pseudomorphic Si0.5Ge0.5 on Si(001), Ge atom (bonded to 3 Si at 2.40 to 2.66 Å and 1 Ge at 2.44 Å; 3.5 Å from the defect's centre; 0.9 Å into the Si0.5Ge0.5 from the interface) at a Ge vacancy (charge -2; 3.5 Å into the Si0.5Ge0.5 from the interface) in a stack; HSE06 ΔSCF (remark: atoms' shifts narrowly missed their lab check; one small model of the interface); change in the same atom's Ge 2p binding energy on introducing the defect -0.88 eV
Ge, As–vacancy pair, at the measured lattice, charge -1, atom: Ge with 3 Ge at 2.50 to 2.51 Å, 2.0 Å from the defect; PBEsol ΔSCF on r2SCAN geometries (remark: such values missed their lab check; the ground state's spin is unsure; one k-point can split like atoms by about 0.3 eV); change in germanium 2p binding energy from its perfect-crystal value -0.82 eV